{"formula": "HgCd4Te5", "sg": "Cm", "case": "on the lattice of HgZn4Te5", "xc": "PBEsol", "hole mass (harmonic mean over directions) [m_e]": 0.127}
{"formula": "CH3I", "sg": "P21/c", "xc": "rVV10", "remark": "doubtful", "hole mass (harmonic mean over directions) [m_e]": 1.691}
{"formula": "tetragonal ordered Rb0.5K0.5Br0.5I0.5", "sg": "P4/mmm", "xc": "PBEsol", "hole mass (harmonic mean over directions) [m_e]": 1.120, "shear modulus (Hill average) [GPa]": 6.40, "Young's modulus (Hill average) [GPa]": 16.46, "elastic constant C11 [GPa]": 21.78, "elastic constant C12 [GPa]": 13.91}
{"formula": "cubic ordered Ba0.25Sr0.75O", "sg": "Pm-3m", "xc": "r2SCAN+rVV10", "hole mass (harmonic mean over directions) [m_e]": 0.880}
{"formula": "C18H14O2Se2", "sg": "P-1", "xc": "r2SCAN+D4", "hole mass (harmonic mean over directions) [m_e]": 1.471}
{"formula": "Ga2Se2Te", "sg": "I41md", "case": "-1.5% biaxial strain in the (001) plane", "xc": "r2SCAN", "hole mass (harmonic mean over directions) [m_e]": 0.449, "energy relative to the unstrained cell [meV/atom]": 3.043, "mean in-plane stress, positive in tension [GPa]": -1.053}
{"formula": "monoclinic C4H10N12O8", "sg": "C2/c", "case": "at 6 gigapascals", "xc": "r2SCAN+D3(BJ)", "hole mass (harmonic mean over directions) [m_e]": 1.929}
{"formula": "trigonal ordered Zn0.5Hg0.5S0.25Se0.75", "sg": "P3m1", "xc": "r2SCAN", "remark": "doubtful: the gap is so narrow that the bands may be inverted", "hole mass (harmonic mean over directions) [m_e]": 0.138}
{"formula": "rhombohedral sodium mercury phosphide Na4HgP2", "sg": "R-3m", "case": "+1.5% uniaxial deformation along [0001]", "xc": "PBEsol+D3(BJ)", "hole mass (harmonic mean over directions) [m_e]": 0.733}
{"formula": "monoclinic C12H12S4", "sg": "P2_1/c", "xc": "TASK", "hole mass (harmonic mean over directions) [m_e]": 0.925}
{"formula": "monoclinic HfGeO4 (hafnium germanate)", "sg": "Pc", "xc": "PBEsol", "remark": "doubtful", "hole mass (harmonic mean over directions) [m_e]": 3.175}
{"formula": "rhombohedral gold tantalum bromide AuTaBr6", "sg": "R-3", "case": "at 4 gigapascals", "xc": "HSE06", "remark": "doubtful", "hole mass (harmonic mean over directions) [m_e]": 0.575}
{"formula": "AgAlSeSO8", "sg": "C2/m", "case": "C2/m order with 100% unlike pairs", "xc": "PBEsol", "remark": "doubtful", "hole mass (harmonic mean over directions) [m_e]": 5.518}
{"formula": "SnGe3Se3Te", "sg": "Pm", "case": "+2.4% biaxial strain in the (001) plane", "xc": "r2SCAN+rVV10", "hole mass (harmonic mean over directions) [m_e]": 0.523, "energy relative to the unstrained cell [meV/atom]": 6.387, "mean in-plane stress, positive in tension [GPa]": 1.625}
{"formula": "orthorhombic zinc silicon nitride", "sg": "Pna2_1", "case": "under +4.5% shear between [001] and [100]", "xc": "r2SCAN", "hole mass (harmonic mean over directions) [m_e]": 1.215, "energy relative to the unstrained cell [meV/atom]": 6.651, "shear stress [GPa]": 4.570}
{"formula": "Ruddlesden-Popper strontium orthotitanate", "sg": "I4/mmm", "case": "+4.5% uniaxial deformation along [110]", "xc": "PBEsol+U", "remark": "doubtful", "hole mass (harmonic mean over directions) [m_e]": 1.552}
{"formula": "tetragonal lead zinc sulfide Pb3Zn2S5", "sg": "I4/mmm", "xc": "LDA", "remark": "doubtful: the gap is so narrow that the bands may be inverted", "hole mass (harmonic mean over directions) [m_e]": 0.235}
{"formula": "tetragonal Rb2GeBr2I2", "sg": "I4/mmm", "xc": "vdW-DF3-opt2", "hole mass (harmonic mean over directions) [m_e]": 0.163, "shear modulus (Hill average) [GPa]": 7.16, "Young's modulus (Hill average) [GPa]": 18.93, "elastic constant C11 [GPa]": 42.30, "elastic constant C12 [GPa]": 8.31}
{"formula": "orthorhombic YCl3 (yttrium(III) chloride)", "sg": "Pmmn", "xc": "PBEsol", "remark": "doubtful", "hole mass (harmonic mean over directions) [m_e]": 1.805}
{"formula": "C32H30O8S2", "sg": "P-1", "xc": "vdW-DF-cx", "hole mass (harmonic mean over directions) [m_e]": 5.359}
{"formula": "triclinic C4Br4S3", "sg": "P-1", "case": "under biaxial strain of -1.5% in the (010) plane", "xc": "r2SCAN+D3(BJ)", "remark": "doubtful", "hole mass (harmonic mean over directions) [m_e]": 3.119}
{"formula": "Na2ZnSnSe4", "sg": "I-42m", "case": "at 1 GPa", "xc": "LMBJ", "hole mass (harmonic mean over directions) [m_e]": 0.755}
{"formula": "monoclinic C2H8ZnN2O4Te2", "sg": "P2_1/c", "case": "at 8 gigapascals", "xc": "HSE06", "remark": "doubtful", "hole mass (harmonic mean over directions) [m_e]": 0.785}
{"formula": "triclinic C6H10N4O", "sg": "P-1", "xc": "r2SCAN+D3(BJ)", "remark": "doubtful", "hole mass (harmonic mean over directions) [m_e]": 4.654}